DFT results

1. hydroxylated α-Al2O3(0001), with 15.3 bridging OH per nm², reaction O-H* + TiI4 → O-TiI3* + HI (first ligand exchange), 1.37 nm² cell: r2SCAN+rVV10 length of the new titanium–oxygen bond in the reaction product 2.13 Å
2. hydroxylated (0001) slab of hexagonal La2O3 bearing 10.0 OH per square nanometer of surface, reaction O-H* + TiCl4 → O-TiCl3* + HCl (first ligand exchange), lateral cell area of 1.20 nm²: r2SCAN+rVV10 r(Ti-O), bond formed, in the product geometry 1.66 Å